Calculated properties

Compound, Space group, System, measured, Theory, E_f [eV/atom]
Si2(CN2)N2, Aea2, -, -, HSEsol, -0.77
CaNiO3, R-3, -, -, r²SCAN+U, -1.73
LiMgZnBeScSe5, P1, -, -, r²SCAN, -1.34
Nb15MoCo16Sn16, I-43m, -, -, r²SCAN, -0.26
Ge2WN4, P63/mmc, -, -, r²SCAN+rVV10, -0.41
In3AlO6, Pna21, -, -, r²SCAN, -2.15
ScHfN2, P4/mmm, -, -, GGA-PBEsol, -2.06
olivine-type Mg2SiS4, Pnma, -, -, r²SCAN+rVV10, -1.34
LaPd3Si, P4mm, -, -, r²SCAN, -0.92
PdCu2Al3, P-3m1, -, -, r²SCAN, -0.45
InSCl, R3m, -, -, HSE06+D3, -0.97
Cu9Pb2Sn8, P-3m1, -, -, r²SCAN, 0.04
NbRuBi, F-43m, -, -, HSEsol, -0.28
Zr3Sn2N2, R-3m, -, -, r²SCAN, -1.18
BaFeO4, Pnma, -, -, r²SCAN+U, -1.72
Ti3GaN, Pm-3m, -, -, r²SCAN, -1.06
Fe3Co4Al, Im-3m, -, -, r²SCAN, -0.29
Ti5N6, C2/m, -, -, r²SCAN, -1.76
K3TaNb2O9, P3m1, -, -, HSE, -2.64
RbGa4O(OH)3F8, P1, no spin, -, r²SCAN, -2.32
Cr3N4, P-3m1, -, -, r²SCAN, -0.54
alpha-PbO2, Pbcn, -, "formation enthalpy = -63.2 kcal/mol (α, 298 K)", r²SCAN, -0.96
LiGdMgSiO4F2, I41/acd, -, -, HSE, -3.26
MoIr5Pt3, P42/mcm, -, -, r²SCAN, -0.16